Task: estimate the r2SCAN ΔSCF on r2SCAN+rVV10 geometries result for a surface Cu atom (bonded to 9 Cu, and to B of the adsorbate; level with the adsorbate-free surface's top heavy atom; one of 3 alike) beside reacted BI3 (split into BI (on Cu) and 2 × I (on Cu)) on clean (111) surface of copper (at a coverage of 1.14/nm²) (remark: its lab check passed, but had no case like this; other products may be lower).
Answer: Cu 2p3/2 binding energy (referenced to the Fermi level, calibrated to one measured line) 933.03 eV, Cu 2p3/2 binding energy shift relative to the substrate peak 0.23 eV, Cu 2p3/2 initial-state shift vs. the substrate line 0.39 eV and Cu 2p3/2 XPS shift due to final-state effects, measured from the substrate's own peak -0.16 eV